Calculated properties

1. NbMoAs4 (P2/m): GGA-PBEsol atomic volume 17.1 A^3/atom